{"formula": "dissociation of adsorbed CH3CHNC(CH3)NC(CH2)CH3 into adsorbed CH3C(CH2)NC(CH3)NCCH3 and an adsorbed H atom on Ni-terminated δ-Ni2Si(100) (axes b < a < c)", "xc": "r²SCAN+rVV10//rev-vdW-DF2", "remark": "not checked against measurements", "surface reaction energy ΔE, each adsorbate in its own cell [eV]": 0.49}